## RhTa5 (P4/mmm), -2% biaxial strain parallel to (001)
PET-OMat-S (machine-learned potential) results
strain energy Es: 10.86 meV/atom
direction-averaged in-plane stress σip (positive for tension): -5.018 GPa

## 4H-SiC (P63mc), +1% biaxial strain in the (10-10) plane
DFT (PBEsol) results
strain energy Es: 3.031 meV/atom
direction-averaged in-plane stress σip (positive for tension): 5.313 GPa

## Mg2STe3Zn2 (Pmm2), uniaxial strain ε = +1% along [100]
OFR2 results
strain energy Es: 0.347 meV/atom
axial stress under uniaxial loading (tensile positive): 0.504 GPa

## Ba2CuAgCd2S5 (Cm), +2.25% biaxial strain in the (001) plane
r2SCAN+D3(BJ)-ATM results
strain energy Es: 7.060 meV/atom
direction-averaged in-plane stress σip (positive for tension): 2.097 GPa

## D019 Fe3Sn, [1-100] axis strained by +1%, remaining dimensions unchanged
PET-OMat-S (machine-learned potential) results
strain energy Es: 0.824 meV/atom
axial stress under uniaxial loading (tensile positive): 1.883 GPa

## LiSSbSe (Pm), sheared by +3% between the [001] and [010] axes
r2SCAN meta-GGA results
strain energy Es: 2.167 meV/atom
τ_shear: 0.247 GPa

## AlInLi2S3Se (P1), (001) in-plane biaxial strain of +1.6%, no out-of-plane cell relaxation
PET-MAD-S 1.6 (machine-learned potential) results
strain energy Es: 2.946 meV/atom
direction-averaged in-plane stress σip (positive for tension): 1.286 GPa

## AlAs5Ga2In2 (I-4m2), +0.8% biaxial strain parallel to (001)
DFT (PBEsol) results
strain energy Es: 0.908 meV/atom
direction-averaged in-plane stress σip (positive for tension): 0.727 GPa

## RaS2 (C2/c), -0.8% biaxial strain parallel to (001)
r2SCAN meta-GGA results
strain energy Es: 0.627 meV/atom
direction-averaged in-plane stress σip (positive for tension): -0.399 GPa

## AgAl2CuO4 (P-6m2), -1% biaxial strain parallel to (0001)
rMS-RPBEl results
strain energy Es: 2.653 meV/atom
direction-averaged in-plane stress σip (positive for tension): -3.565 GPa

## Al4AsP3 (I-42m), uniaxial strain ε = +2.4% along [001]
DFT (PBEsol) results
strain energy Es: 3.061 meV/atom
axial stress under uniaxial loading (tensile positive): 2.024 GPa

## Ir2MoTi3 (Cmmm), (001) in-plane biaxial strain of +1%, no out-of-plane cell relaxation
MACE-MPA-0 (machine-learned potential) results
strain energy Es: 4.026 meV/atom
direction-averaged in-plane stress σip (positive for tension): 4.168 GPa

## Zn2Hg2SeTe3 (P3m1), -0.8% biaxial strain in the (10-10) plane
r2SCAN meta-GGA results
strain energy Es: 0.858 meV/atom
direction-averaged in-plane stress σip (positive for tension): -0.592 GPa

## Ag8F6S (R-3), +1% biaxial strain parallel to (10-10)
r2SCAN meta-GGA results
strain energy Es: 0.310 meV/atom
direction-averaged in-plane stress σip (positive for tension): 0.316 GPa

## Mo3WO12 (P1), +3% biaxial strain in the (001) plane, other dimensions held
r2SCAN+SOC results
strain energy Es: 6.562 meV/atom
direction-averaged in-plane stress σip (positive for tension): 2.437 GPa

## Al3InP2Sb2 (Cm), +1% biaxial strain parallel to (001)
DFT (PBEsol) results
strain energy Es: 1.703 meV/atom
direction-averaged in-plane stress σip (positive for tension): 1.058 GPa